Formula	Space group	Theory	Result
CdSc4Sb4Se	#160	PET-MAD-S 1.6 (machine-learned potential)	elastic stiffness coefficient c44 6.09 GPa; Poisson's ratio (Hill) 0.421; polycrystalline P-wave velocity 3.715 km/s; transverse elastic wave velocity in the polycrystal 1.374 km/s; θD from elastic constants 142.7 K
SrGeCl6	#166	GGA-PBEsol	elastic stiffness coefficient c44 8.56 GPa